{"compound": "Sc3Au2Al2Zn2", "space_group": "Cm", "method": "BLYP", "remark": "doubtful: it includes the strain energy of another functional's geometry", "enthalpy of mixing ΔH_mix from the C2/m end members Sc3Au2Zn4 and Sc3Au2Al4 [meV atom⁻¹]": -13.77}